First-principles data

SiO2/Si(110), interstitial H (charge -1; 0.1 Å into the Si from the interface; nearest its centre are H at 0.0 Å, Si at 1.5 Å and O at 2.3 Å) in a stack by PBEsol on HSE06 geometries (remark: atoms' shifts narrowly missed their lab check; one small model of the interface) → initial-state Si 2p binding-energy shift caused by the defect (mean over 2 atoms 3.8 Å from the defect's centre) -0.24 eV, initial-state Si 2p binding-energy shift caused by the defect (one atom 3.9 Å from the defect's centre, the lower in value of 2 sorts there) -0.40 eV, initial-state Si 2p binding-energy shift caused by the defect (one atom 3.9 Å from the defect's centre, the higher in value of 2 sorts there) -0.31 eV